AsTi$_7$ [I4/mmm]
functional: PET-MAD-S 1.6 (machine-learned potential)
cell volume per atom: 16.5 A^3/atom

InPd$_2$Sr [Pmma], -1% biaxial strain in the (001) plane
functional: PET-MAD-S 1.6 (machine-learned potential)
cell volume per atom: 22.5 A^3/atom

Nb4Co3Ni3Cu2 [Pm], +0.8% biaxial strain in the (001) plane
functional: r2SCAN
cell volume per atom: 12.9 A^3/atom

Hf2FePdP2 [P-4m2]
functional: TPSS
cell volume per atom: 16.5 A^3/atom